Simulation summary

amorphous In-Ga oxide (In:Ga = 1:1), O atom (bonded to 2 In and 1 Ga; 2.91 Å from the defect) at an O vacancy holding one H (charge +1; as H on metal; the missing O was bonded to 3 In and 1 Ga; nearest metals Ga at 1.9 Å, In at 2.2 Å, In at 2.5 Å, In at 2.8 Å and In at 3.2 Å) by r2SCAN meta-GGA (remark: not checked against measurements; a learned potential made the glass; without the cell's charged background, about 0.2 eV higher per unit of positive charge; with the core hole its sign may differ) → initial-state chemical shift of the O 1s binding energy from its mean in the defect-free film -0.03 eV, initial-state O 1s core-level binding energy shift relative to the same atom in the defect-free structure 0.14 eV
CHOH* → HCO* + H* on the Sc/Si-terminated ScSi(010) surface (lattice constants c < a < b) by RPBE//rev-vdW-DF2 (remark: the program warned about an electronic state) → intrinsic activation energy of the surface step, from the adsorbed reactant 0.62 eV
a-InGaZnO4 cooled at a rate of 270 × 10¹² K/s, Zn atom (bonded to 3 O and 1 H; to 4 O without the defect; 1.83 Å from the defect) at an O vacancy holding two H (charge 0; as two H on metals; the missing O was bonded to 1 In, 1 Ga and 2 Zn; nearest metals Ga at 1.9 Å, Zn at 2.1 Å, Zn at 3.1 Å, In at 3.3 Å and In at 3.4 Å) by HSE06 on r2SCAN geometries (remark: such values missed their lab check; a learned potential made the glass; includes a lasting rearrangement of the glass) → ⁶⁷Zn C_Q -22.9 MHz
wz-AlN with a cation-site B concentration of 16.7%, (0001) film at -3% biaxial strain, one quasi-random Al40B8N48 cell, single domain by DFT-LDA (remark: not checked against measurements; linear only in small strains; functionals disagree widely) → piezoelectric modulus e33 0.24 C/m²
As DB (AsGaIn back-bonded) near Al2O3/In0.5Ga0.5As(001) with As termination, 1.4 Å into the In0.5Ga0.5As from interface 2, the lower As-terminated (001) face of In0.5Ga0.5As against Al2O3, total charge 0, reaction: among the atoms of As• + HCl, a step that breaks As-H and forms As-H by HISS (remark: one path at one site in one model; the dangling bond's spin starts on another atom; not checked against measurements) → energy change of the reaction (products minus reactants) -0.02 eV
alpha-quartz SiO2 (P3221), interstitial Ag, charge 0, spin 1/2, about C2 symmetry, nucleus: Si with 4 O at 1.63 to 1.71 Å and 1 Ag at 2.46 Å, 2.46 Å from the atom with the most spin by HSE06 hybrid DFT (remark: this charge is never the stable one) → spin density integrated over the atom's Voronoi cell 0.177 electrons, site-projected net spin of s character (PAW sphere) 0.023 electrons, p contribution to the site's PAW-sphere spin magnetisation 0.038 electrons, d contribution to the site's PAW-sphere spin magnetisation 0.017 electrons
intermediate 2 of the In(OH)2(H2O)-AsH2 + HF2⁻ reaction in water (In–As scission, cluster model of InAs), 3 further explicit waters, etchant at 1 mol/L, a path on which the metal first binds the new group; at this point: with the bond whole and a new group other than water on the metal by B3LYP-D4/C-PCM → distance between the central In and the leaving As 2.794 angstrom, internuclear separation R(In–F) of the new bond 2.121 angstrom, angle θ between the newly formed bond and the bond to the leaving group (LG) 169 deg
Hf0.5Zr0.5O2:Ti (Pca2₁, Ti on 6.25% of cation sites), stress-free, one quasi-random Hf15Zr15Ti2O64 cell, uniform polarization reversal through the tetragonal structure by r2SCAN meta-GGA (remark: the same calculation in r2SCAN+rVV10 missed its lab check; real films switch at far lower fields) → intrinsic coercive field from the maximum slope of the switching path, forward 11.5 MV/cm, E_c,int from the path's maximum slope, backward direction 13.4 MV/cm
SiO2 on Si(001) (model 2), Si dangling bond (backed by three Si, a model of the Pb1 centre) near the interface, 1.1 Å into the Si from interface 2, total charge 0, reaction: Si-H → H in one of that atom's back bonds by r2SCAN meta-GGA (remark: one path at one site in one model; the bonds that change differ from those named; an end point may not be fully relaxed; more than one step, with one saddle converged; the same calculation in HSE06 missed its lab check) → forward energy barrier 1.85 eV
Σ5 [001] symmetric tilt GB with (310) boundary plane in fcc Cu by r2SCAN meta-GGA (remark: not checked against measurements) → work of separation (W_sep) 2.82 J/m^2
the aqueous cleavage of the Si-N bond of Si(NH2)2-NH in the ring Si(NH2)2NH(SiH2NH)2 (a cluster model of silicon nitride) by H3PO4, 3 further explicit waters, etchant at 1 mol/L, associative path by PBE0-D3(BJ)/SMD//B3LYP-D4 (remark: this method missed its lab check) → Gibbs energy change ΔG for forming the prereaction complex from the separated reactants at 25 °C -19.6 kJ/mol, G(TS1) − G(separated reactants) for Si–O formation at 25 °C 3.6 kJ/mol, G_rel of the 1st intermediate (adduct, T = 25 °C, referenced to separated reactants) -25.3 kJ/mol, G_rel of intermediate 2 (adduct, 25 °C, reference: reactants at infinite separation) -48.4 kJ/mol, free energy of the third transition state (Si-N bond breaking) with respect to the isolated reactants at 25 °C -34.6 kJ/mol, ΔG(separated reactants → product complex) at 25 °C -100.1 kJ/mol
gaseous Zr(OH)3, name: trihydroxozirconium by PBE0-D3(BJ)//ωB97X-D3(BJ) (remark: not checked against measurements) → vertical ionization potential 6.56 eV, adiabatic ionisation energy 6.33 eV, E(neutral) − E(anion) with both at the neutral equilibrium geometry 0.06 eV, adiabatic EA 0.21 eV, vertical detachment energy of the anion 0.68 eV